Th4Al7Zn (P2/m), far pair by r2SCAN → minimum distance between the two zinc atoms 5.662 Å